Computed values

Task: estimate the ωB97X-D3(BJ) result for the activated complex through which SiBr₄ and SiH(CH₃)₃ exchange ligands in the gas phase to form SiHBr₃ and SiBr(CH₃)₃ (singlet path).
Answer: Si-Br distance (breaking bond) 2.48 Å, MBO of the breaking Si–Br bond 0.73, Si-H distance (breaking bond) 1.77 Å, MBO of the breaking Si–H bond 0.31, r_Si–H (forming bond) 1.53 Å and Mayer bond index for the forming Si-H bond 0.61